compound & space group & system & theory & theoretical bandgap [eV] \\
\hline
monoclinic Ca1 Cr2 O8 Sr1 & #12 & - & HSE06 & 4.22 \\
rhombohedral Hf1 N4 Nb1 Zr2(11$\bar{2}$0) surface & #166 & 6.4 Å thick layer & optB88-vdW & 0.00 \\